First-principles data

amorphous HfO₂ film on amorphous SiO₂, added O atom (bonded to 1 Si at 1.60 Å and 1 Hf at 1.96 Å with an angle of 128°; 1.4 Å into the amorphous SiO2 from the interface) at interstitial O (charge -2; 1.4 Å into the amorphous SiO2 from the interface) in a stack; r2SCAN ΔSCF on HSE06 geometries (remark: atoms' shifts narrowly missed their lab check; one small model of the interface; includes a wider rearrangement of the stack; includes this model's interface dipole); core-level O 1s binding-energy shift (relative to the mean line inside the amorphous HfO2 without the defect) 0.37 eV
amorphous oxide of In and Zn in the atomic ratio 1:2, O atom (neighbours Zn at 2.01 Å (which has 4 O), Zn at 2.04 Å (5 O), In at 2.16 Å (6 O), In at 2.17 Å (5 O)), undefected host, quenched structure no. 6; r2SCAN ΔSCF (remark: not checked against measurements; a learned potential made the glass); core-level O 1s binding-energy shift (relative to its element's mean in the defect-free film) -0.21 eV
amorphous oxide of Ga and Zn in the atomic ratio 1:2, O atom (of those within 4 Å) whose 1s level changes most at an O vacancy holding one H (charge -1; with two electrons trapped on metals); LAK ΔSCF on r2SCAN geometries (remark: not checked against measurements; a learned potential made the glass; without the cell's charged background, about 0.2 eV higher per unit of positive charge; some sites may ionize in a larger cell; some sites include a lasting rearrangement of the glass; most sites are probably less stable than at charge +1); core-level O 1s binding-energy shift (relative to its element's mean in the defect-free film, mean over 23 sites) -0.36 eV; core-level O 1s binding-energy shift (relative to its element's mean in the defect-free film, lowest of 23 sites) -0.95 eV; core-level O 1s binding-energy shift (relative to its element's mean in the defect-free film, highest of 23 sites) 0.23 eV; core-level O 1s binding-energy shift (relative to its element's mean in the defect-free film, mean over the 7 sites where it's bonded to 1 Ga and 2 Zn) -0.43 eV; core-level O 1s binding-energy shift (relative to its element's mean in the defect-free film, mean over the 6 sites where it's bonded to 1 Ga and 3 Zn) -0.21 eV; core-level O 1s binding-energy shift (relative to its element's mean in the defect-free film, mean over the 6 sites where it's bonded to 4 Zn) -0.42 eV
amorphous multicomponent oxide with In, Ga and Zn cations in a mole ratio of 2:1:3, O atom (neighbours Zn at 1.94 Å (which has 4 O), Zn at 1.97 Å (4 O), In at 2.08 Å (5 O), Zn at 2.47 Å (5 O); 3.86 Å from the defect) at an O vacancy (charge +2; the missing O was bonded to 1 In and 3 Zn; nearest metals Zn at 1.9 Å, Zn at 2.1 Å, In at 2.5 Å, Zn at 2.6 Å and Zn at 3.1 Å); LAK ΔSCF on r2SCAN geometries (remark: not checked against measurements; a learned potential made the glass; without the cell's charged background, about 0.2 eV higher per unit of positive charge); core-level O 1s binding-energy shift (relative to its element's mean in the defect-free film) -0.61 eV
amorphous Al2O3 on amorphous In3GaZn2O8, O atom (bonded to 3 Al at 1.79 to 1.94 Å; 4.3 Å from the defect's centre; 4.4 Å into the amorphous Al2O3 from the other interface) at an O vacancy (charge +2; 3.3 Å into the amorphous Al2O3 from the interface) in a stack; r2SCAN ΔSCF on HSE06 geometries (remark: atoms' shifts narrowly missed their lab check; one small model of the interface; includes a wider rearrangement of the stack); core-level O 1s binding-energy shift (relative to the same atom without the defect) 1.50 eV
amorphous multicomponent oxide with In, Ga and Zn cations in a mole ratio of 1:1:2, random atom, no defects introduced; HSE06 ΔSCF on r2SCAN geometries (remark: not checked against measurements; a learned potential made the glass); core-level O 1s binding-energy shift (relative to its element's mean in the defect-free film, mean over the 3 sites where it's bonded to 1 Ga and 3 Zn) -0.03 eV; core-level O 1s binding-energy shift (relative to its element's mean in the defect-free film, mean over the 5 sites where it's bonded to 2 In, 1 Ga and 1 Zn) 0.01 eV; core-level O 1s binding-energy shift (relative to its element's mean in the defect-free film, mean over the 6 sites where it's bonded to 2 In and 2 Zn) -0.09 eV; core-level O 1s binding-energy shift (relative to its element's mean in the defect-free film, mean over the 3 sites where it's bonded to 3 In and 1 Zn) -0.17 eV; core-level O 1s binding-energy shift (relative to its element's mean in the defect-free film, mean over the 6 sites where it's bonded to 1 In, 1 Ga and 2 Zn) 0.04 eV
amorphous multicomponent oxide with In, Ga and Zn cations in a mole ratio of 1:3:2, O atom (neighbours Ga at 1.86 Å (which has 4 O), Ga at 1.90 Å (4 O), Zn at 2.08 Å (5 O); 2.82 Å from the defect) at an O vacancy holding one H (charge +1; as H on metal; the missing O was bonded to 2 Ga and 1 Zn; nearest metals Ga at 1.8 Å, Zn at 2.0 Å, Ga at 2.8 Å, Zn at 3.3 Å and Ga at 3.5 Å); LAK ΔSCF on r2SCAN geometries (remark: not checked against measurements; a learned potential made the glass; includes a lasting rearrangement of the glass; without the cell's charged background, about 0.2 eV higher per unit of positive charge); core-level O 1s binding-energy shift (relative to its element's mean in the defect-free film) 0.07 eV
amorphous oxide of In and Ga in the atomic ratio 1:2, O atom (neighbours Ga at 1.83 Å (which has 4 O), Ga at 1.89 Å (4 O), Ga at 1.99 Å (5 O); 2.67 Å from the defect) at interstitial H (charge -1; as H on metal; nearest metals In at 1.8 Å, Ga at 1.9 Å, Ga at 2.6 Å, In at 2.7 Å and Ga at 3.2 Å); LAK ΔSCF on r2SCAN geometries (remark: not checked against measurements; a learned potential made the glass; usually not the lowest form at this charge; without the cell's charged background, about 0.2 eV higher per unit of positive charge); core-level O 1s binding-energy shift (relative to its element's mean in the defect-free film) 0.47 eV
nitrided SiO2 on Si0.75Ge0.25(110) strained to Si, O atom (bonded to 2 Si at 1.61 to 1.64 Å with an angle of 159°; 3.1 Å from the defect's centre; 0.7 Å into the amorphous SiO2 from the interface) at a Si dangling bond (backed by two Si and one Ge) (charge 0; spin moment 1 μB; 0.7 Å into the Si0.75Ge0.25 from the interface) in a stack; PBEsol ΔSCF on HSE06 geometries (remark: atoms' shifts narrowly missed their lab check; one small model of the interface; the mean of any spin-split line); core-level O 1s binding-energy shift (relative to the mean line inside the amorphous SiO2 without the defect) -0.96 eV
MgO (space group Fm-3m), Li on Mg's site next to interstitial H, charge 0, atom: O with 1 H at 0.98 Å, 5 Mg at 2.14 to 2.24 Å and 1 Li at 2.48 Å, 1.0 Å from the defect; HSE06 ΔSCF on r2SCAN geometries (remark: such values missed their lab check); core-level O 1s binding-energy shift (relative to the perfect crystal) 2.61 eV
bare Ge(100) p(2×2) surface with tilted dimers, O atom (bonded to C; one of 2 alike) of intact adsorbed CoCp(CO)2, surface coverage 0.78 nm⁻²; r2SCAN ΔSCF on r2SCAN+rVV10 geometries (remark: not checked against measurements; less sure, as electrons probably drifted into a level that the hole pulls down); core-level O 1s binding-energy shift (relative to O bonded to C in gaseous CoCp(CO)2) -0.33 eV; final-state (screening) part of the O 1s shift (relative to O bonded to C in gaseous CoCp(CO)2) -1.99 eV
amorphous In-Ga-Zn oxide (In:Ga:Zn = 3:1:1), O atom (of a hydroxyl; neighbours Zn at 2.05 Å (which has 5 O), In at 2.21 Å (5 O), In at 2.50 Å (7 O); H at 0.979 Å; 0.98 Å from the defect) at interstitial H (charge -1; as a hydroxyl; nearest metals Zn at 2.6 Å, In at 2.9 Å, In at 2.9 Å, Ga at 3.0 Å and In at 3.1 Å); r2SCAN ΔSCF (remark: a learned potential made the glass; it may ionize in a larger cell; metals trap two of the electrons, and in HSE06 such forms are almost never as stable as charge +1; without the cell's charged background, about 0.2 eV higher per unit of positive charge); core-level O 1s binding-energy shift (relative to its element's mean in the defect-free film) 0.35 eV
low quartz (silica), Mg-Li pair (Mg_Si–Liᵢ), charge -1, atom: O with 1 Si at 1.57 Å, 1 Li at 1.86 Å and 1 Mg at 1.95 Å, 1.9 Å from the defect; HSE06 ΔSCF on r2SCAN geometries (remark: such values missed their lab check); core-level O 1s binding-energy shift (relative to the perfect crystal) -2.72 eV
4H-SiC with SiO₂ films on its polar faces, O atom (bonded to 3 Si at 1.74 to 1.81 Å; 4.7 Å from the defect's centre; 5.6 Å into the amorphous SiO2 from the interface at the C face (000-1) of 4H-SiC) at an O vacancy (charge +2; 2.5 Å into the amorphous SiO2 from the interface at the C face (000-1) of 4H-SiC) in a stack; r2SCAN ΔSCF on HSE06 geometries (remark: atoms' shifts narrowly missed their lab check; one small model of the interface; atoms move off their sites; not converged with the cell's size); core-level O 1s binding-energy shift (relative to the mean line inside the amorphous SiO2 without the defect) 2.94 eV
amorphous In-Ga-Zn oxide (In:Ga:Zn = 1:3:6), O atom (neighbours Ga at 1.80 Å (which has 4 O), Zn at 1.89 Å (4 O), Zn at 1.95 Å (4 O)), defect-free, quenched sample 8; HSE06 ΔSCF on r2SCAN geometries (remark: not checked against measurements; a learned potential made the glass); core-level O 1s binding-energy shift (relative to its element's mean in the defect-free film) -0.35 eV
amorphous oxide of Ga and Zn in the atomic ratio 5:1, O atom (of a hydroxyl; neighbours Ga at 1.89 Å (which has 4 O), Ga at 1.89 Å (4 O); H at 0.973 Å; 0.97 Å from the defect) at interstitial H (charge +1; as a hydroxyl; nearest metals Ga at 2.4 Å, Ga at 2.4 Å, Ga at 2.8 Å, Ga at 3.0 Å and Ga at 3.1 Å); LAK ΔSCF on r2SCAN geometries (remark: a learned potential made the glass; without the cell's charged background, about 0.2 eV higher per unit of positive charge); core-level O 1s binding-energy shift (relative to its element's mean in the defect-free film) 2.10 eV